DFT results

According to DFT (r2SCAN), palladium monotelluride (P4₂/m, no. 84) has a crystallographic density D_x of 7.94 g/cc, an energy relative to the most stable decomposition products of 53 meV/atom, a cohesive energy E_c of 3.51 eV per atom and a total DOS at the Fermi energy of 0.13 per eV per atom. As measured, PdTe (P63/mmc) has a cohesive energy of 626 kJ/mol (heats of formation). As measured, PdTe (kotulskite, nickeline type, P63/mmc) has a density of 9.18 g/cm³. According to DFT (r2SCAN), Sc₂NbNi₉ (P4/mmm, no. 123) has a crystallographic density D_x of 8.04 g/cc, an energy relative to the most stable decomposition products of 5 meV/atom, a cohesive energy E_c of 5.05 eV per atom and a total DOS at the Fermi energy of 0.34 per eV per atom. According to DFT (r2SCAN), ZrPd₆Au (P4/mmm, no. 123) has an E_form of -0.50 eV per atom. At the DFT (PBEsol) level, Fe2VAl (Fm-3m) shows an E_form of -0.45 eV per atom. According to DFT (r2SCAN), LuAsSe (Pnma) has a magnetic moment of 0.00 μB per atom. According to DFT (r2SCAN), Lu₃Ni₆Si₂ (Im3̄m, no. 229) has a K_0 of 140 GPa. According to DFT (r2SCAN), HfWRe(1 1 0) surface (I4mm, no. 107) has a work function φ of 4.44 eV. According to hybrid DFT (HSE06), RbC₄O₄N₃H₂ (P2₁/c, no. 14) has a computed band gap of 5.09 eV. At the DFT (r2SCAN) level, FeSiB (Cmcm, no. 63) shows a maximum local moment m_max of 2.49 μB, a spontaneous magnetization of 0.97 T, a spin polarization ratio at the Fermi energy (absolute value) of 29 % and a lowest energy among non-FM spin configurations, referenced to FM of 85 meV per magnetic atom. According to r²SCAN+rVV10, Ag₁₆Cd₇PdGe₈Te₈Se₂₄ (Cm, no. 8) has a V/N of 26.9 Å³ per atom. At the hybrid DFT (HSE06) level, Pm₁₅ScSe₈O₄₈ (P1, no. 1) (remark: 4f levels left out) shows a computed E_gap with SO coupling of 4.79 eV. At the DFT (PBEsol) level, the (101) surface of SrNi4Sn2 (I4/mcm) (no spin) shows a work function φ of 3.74 eV.